Simulation summary

CdSrSb₂ in P4/nmm; SG4; volume 28.1 Å³ per atom
CoSi₂ in I4/mcm; RPA@r2SCAN; formation energy -0.19 eV per atom; vs experimental value: CoSi2 (CaF2 type, Fm-3m): formation enthalpy -23.6 kcal/mol (298 K)
Cu₂RbCsSSe in Amm2, SL with (m, n) = (1, 1); PBEsol; formation energy -0.71 eV per atom
Cs₄Cd₄P₂BiSb in P4mm, SL with (m, n) = (2, 2); r2SCAN; volume 33.9 Å³ per atom